First-principles data

AcLuO2Se [C2/m]
functional: r2SCAN
electron effective mass: 0.47 m0

SnGeSeTe [R3m]
functional: TASK
electron effective mass: 0.20 m0

HgZn₂S₂Se [Imm2, No. 44]
functional: PBEsol
electron effective mass: 0.08 m0

sodium thallium sulfide NaTlS [P3m1, No. 156]
functional: SCAN+rVV10
electron effective mass: 0.43 m0

chalcopyrite ZnSiN₂
functional: rSCAN
electron effective mass: 0.35 m0

rubidium calcium cadmium oxide Rb₂CaCd₂O₄ [C2/m, No. 12]
functional: OFR2
electron effective mass: 0.41 m0

potassium iridium selenide KIrSe₂ [P3̄m1, No. 164]
functional: GAM
electron effective mass: 0.37 m0

CuH₄WNS₄ [I4̄, No. 82]
functional: HSE06+D3(BJ)
electron effective mass: 2.54 m0

RbMg4P2Bi [P4/mmm]
functional: MVS
electron effective mass: 0.37 m0

Y₂TeSeF₂ [C2/m, No. 12]
functional: LDA
remark: doubtful
electron effective mass: 0.47 m0

CdZn₄SSe₄ [I4̄m2, No. 119]
functional: r2SCAN
electron effective mass: 0.13 m0

LaLuCu2O2Se2 [P4mm]
functional: PBEsol
electron effective mass: 0.23 m0